Simulation summary

When a 0°-aligned WS₂/WS₂ bilayer (bottom layer AbA, top layer BcB) (strain: +4% biaxial, stacking order: bottom → top, anions: uppercase) is calculated with r2SCAN+rVV10 (remark: not checked against measurements), the valence band maximum at the Γ point with respect to the top-surface vacuum level is -5.342 eV, the proportion of the valence-band-edge state localised in layer 1 from the bottom is 45 %, the proportion of the valence-band-edge state localised in layer 2 from the bottom is 55 %, the CBM energy at the K point referenced to the top-surface vacuum level is -4.746 eV, the wavefunction weight on layer 1 from the bottom at the conduction band edge Ec is 100 % and the wavefunction weight on layer 2 from the bottom at the conduction band edge Ec is 0.00 %.
We ran transition-state theory on RPBE//r2SCAN+rVV10 on the reaction Si2H6(g) → Si2H5* + H* (dissociative adsorption) at neighbouring atoms of two dimers in one row (bare Si and bare Si) on clean Si(001)-(2×1) (lateral cell area of 2.36 nm²) (remark: r2SCAN+rVV10 missed its lab check on barriers) and found that its lg(r/s⁻¹) per free surface site, gas → TS, 1 Torr, 400 °C is -1.3, its lg(r/s⁻¹) per free surface site, gas → TS, 1 Torr, 600 °C is -0.7, its lg(r/s⁻¹) per free surface site, gas → TS, 1 Torr, 800 °C is -0.4 and its lg(r/s⁻¹) per free surface site, gas → TS, 1 Torr, 1000 °C is -0.1.